ordered Ga₀.₂₅Al₀.₇₅As₀.₇₅Sb₀.₂₅ [R3m] by PET-OMat-S (machine-learned potential) → B0 59 GPa
Zn5In2S8 [I-4m2] by DFT-r2SCAN → average electron effective mass 0.20 m_e
B₂FeMn₃ [Fmm2], (001)-plane biaxial strain: +2%, cell clamped out of plane by PET-OMat-S (machine-learned potential) → elastic strain energy 9.661 meV per atom, mean in-plane normal stress in the tension-positive convention 8.362 GPa
Co₆TaW [P4/mmm] by DFT-PBEsol → lowest zone-center optical phonon frequency (negative if imaginary) 129.8 cm⁻¹, ab-plane electron-phonon resistivity at 300 K 13.08 μΩ cm, phonon resistivity ρph parallel to c at T = 300 K 14.22 μΩ cm, λ 0.185, electronic MFP λe (T = 300 K) 9.139 nm
CoRhTaZn [I-4m2], pressure: 10 GPa by r²SCAN-L → D(E) averaged from about 0.2 eV below to about 0.2 eV above EF 0.358 states/eV per atom, average electron speed at the Fermi level 5.312 10⁵ m/s
GeHgRb₂Se₄ [I-42m] by DFT-PBEsol → harmonic mean of the directional hole effective masses 0.627 m_e, Hill-averaged shear modulus GH 9.93 GPa, Hill Young's modulus EH 25.84 GPa, C11 36.60 GPa, C12 12.40 GPa
As₂S₆Ti [R3], -0.75% (0001) biaxial strain by PET-OMAD-S+D3(BJ) (machine-learned potential) (remark: without LO-TO splitting) → ω_max(Γ) 413 cm⁻¹
C₂NaPtRb [P3m1] by rSCAN → volume 23.2 A^3/atom
Ag₂O₅Sc₂Se₂Sr₃ [I4/mmm] by MACE-MPA-0 (machine-learned potential) (remark: without LO-TO splitting) → ω_max(Γ) 702 cm⁻¹
MnNi₂Zn₄ [R-3m] by DFT (LDA) → D(E) averaged from about 0.2 eV below to about 0.2 eV above EF 0.554 states/eV per atom, spin polarisation in the vicinity of the Fermi level -23.65 %, largest local magnetic moment (spin contribution) 3.175 Bohr magnetons
Ir₃W [Pm-3m] by DFT-r2SCAN → D(E) averaged from about 0.2 eV below to about 0.2 eV above EF 0.663 states/eV per atom, average electron speed at the Fermi level 4.715 10⁵ m/s, Hill-averaged shear modulus GH 224.1 GPa, Hill Young's modulus EH 561.1 GPa, C11 617.4 GPa, C12 256.9 GPa
AuCu₃Mg₂ [R-3m] by DFT-PBEsol → lowest zone-center optical phonon frequency (negative if imaginary) 72.69 cm⁻¹, ab-plane electron-phonon resistivity at 300 K 8.427 μΩ cm, phonon resistivity ρph parallel to c at T = 300 K 10.68 μΩ cm, λ 0.356, electronic MFP λe (T = 300 K) 11.51 nm
ordered In₀.₃₇₅Ga₀.₆₂₅P [P3m1] by DFT-PBEsol → formation enthalpy -0.29 eV per atom
Cu₂Pt [P-62m] by DFT-r2SCAN → formation enthalpy -0.07 eV per atom
Al₄In₃Sb₇ [R3m] by vdW-DF-cx (remark: doubtful: it includes the strain energy of another functional's geometry) → formation enthalpy -0.07 eV per atom
CsF₆HgK [P3m1] by DFT-HSE06 → theoretical energy gap 0.00 eV